Calculated properties

Task: estimate the DFT-r2SCAN result for Fe1 P2 W6 (space group P-4m2, no. 115).
Answer: formation energy -0.13 eV per atom

Task: estimate the DFT-r2SCAN result for Heusler ScPd2Sn (space group Fm-3m).
Answer: formation energy -0.89 eV per atom

Q: What does DFT-r2SCAN give for W2Be2Si (space group I4/mmm)?
A: The formation energy is 0.43 eV per atom.

Task: estimate the r²SCAN+rVV10 result for perovskite KVF3 (space group Pm-3m, no. 221).
Answer: formation energy -3.13 eV per atom

Q: What does DFT-PBE give for CsRb6GdO5 (space group R3)?
A: The formation energy is -1.41 eV per atom.

Q: What does DFT-r2SCAN give for Gd2LuFeO6 (space group P21/c)?
A: The formation energy is -3.21 eV per atom.

Q: What does DFT-PBE give for Cd1 Cs4 F12 Ni3 (space group R-3m, no. 166)?
A: The formation energy is -2.24 eV per atom.

Task: estimate the r²SCAN+rVV10 result for Al1 Cl6 Fe1 (space group R3, no. 146).
Answer: formation energy -1.50 eV per atom

Task: estimate the DFT-PBE result for Nb4 Si3 Ta2 (space group I4/mcm, no. 140).
Answer: formation energy -0.58 eV per atom

Q: What does DFT-r2SCAN give for B3 N1 Ta5 (space group P2_1/m, no. 11)?
A: The formation energy is -0.89 eV per atom.

Task: estimate the DFT-r2SCAN result for Au3 Eu1 (space group Cmcm, no. 63).
Answer: formation energy -0.68 eV per atom

Task: estimate the r²SCANh result for Na2 O6 Te1 Ti1 (space group R3, no. 146).
Answer: formation energy -2.13 eV per atom